WC run on MgPdGa intermetallic in I4mm finished: elastic modulus C13 = 67.47 GPa, elastic modulus C33 = 106.6 GPa, elastic modulus C44 = 66.20 GPa, Poisson's ratio (Voigt–Reuss–Hill average) = 0.307
r²SCAN+rVV10 run on C4H12Br4FeP in F-43m, +2% biaxial strain in the (001) plane finished: total magnetic moment per atom = 0.2 μ_B/atom
DFT (PBEsol) run on Mn2STe in Pmc21 (remark: doubtful) finished: formation energy = -0.1 eV per atom
BEEF-vdW run on cesium yttrium manganese chloride CsYMnCl6 in P-31m finished: total magnetic moment per atom = 0.6 μ_B/atom